Simulation summary

formula	symmetry	case	method	remark	electron affinity [eV]	measured
Lu2PbCl2 (lutetium lead chloride)	R-3m	isolated sheet, 2 monolayers	r2SCAN+D3(BJ)	-	3.3	-
hexagonal LaH3O3	-	(0001) surface plane, d_slab = 5.7 Å	DFT-PBEsol	-	1.5	-
AgF2	Pbcn	(010) surface, 5.3 Å film	DFT-PBEsol	-	7.2	-
Cd2HgS2Se	Cmc21	(100) surface plane, d_slab = 6.3 Å	DFT (LDA)	-	4.5	-
SrB2C2	P4/mbm	(100) surface plane, d_slab = 5.4 Å	DFT-PBEsol	-	2.9	-
Hf2ZrTiSe8 (hafnium zirconium titanium selenide)	P2	isolated sheet, 2 monolayers	DFT (LDA)	-	5.6	-
Cu2O (copper oxide)	Pn-3m	(311) surface plane, d_slab = 7.6 Å	DFT-r2SCAN	-	5.2	Cu2O (cuprite, Pn-3m): electron affinity 3.1 eV (300 K, approximate)
PtSSe	-	isolated sheet	DFT-r2SCAN	doubtful	4.9	-
LiAuS2 (lithium gold sulfide)	C2/m	(100) surface plane, d_slab = 6.7 Å	BLYP	-	5.0	-
BiAsSe3	R3m	sheet, 1 layer	r2SCAN+rVV10	-	4.9	-
AgMnO2 (silver manganese oxide)	C2/m	(010) surface plane, d_slab = 8.6 Å	vdW-DF-C09	not the ground state	3.8	-
NaCdAs	F-43m	(110) surface, 13.8 Å film	HISS	-	3.2	-